H-covered Ge(001)-2×1, reaction SnCl4(g) + H* → SnCl3* + HCl(g) (exchange with a surface group; the two bonds swap partners) at a surface Ge atom, 2.56 nm² cell by HSE06-D3(BJ)//r²SCAN+rVV10 (remark: not checked against measurements) => adsorption energy before reaction (negative if bound) -0.64 eV, reaction energy (from the separated reactants to the separated products) -0.86 eV
monoclinic HfO2, vacancy-Sr pair (V_O–Sr_Hf), in its lowest form at each charge by r²SCAN (remark: not checked against measurements) => relaxation volume (charge 0) 8.2 Å³, slope of the formation energy with tensile biaxial strain in the (001) plane (charge 0) -158 meV/%, slope of the formation energy with tensile strain under uniaxial stress along [100] (charge 0) -37 meV/%